Simulation summary

compound; symmetry; method; remark; result
Ba4Pd2Au; R-3m; vdW-DF-C09; -; density of states within about 0.2 eV of the Fermi level 0.548 states/eV per atom
MgHg3Se3Te; Amm2; PET-OMat-S (machine-learned potential); -; lowest optical phonon at the zone centre (negative if imaginary) 14.74 cm⁻¹
CrSn4C5; P3m1; r²SCAN+rVV10; -; "density of states within about 0.2 eV of the Fermi level 0.124 states/eV per atom; spin polarisation near the Fermi level 89.36 %; largest spin moment on one atom 2.344 μB"
BiGaO3; R-3c; SevenNet-l3i5 (machine-learned potential); without LO-TO splitting; highest zone-center phonon 645 cm⁻¹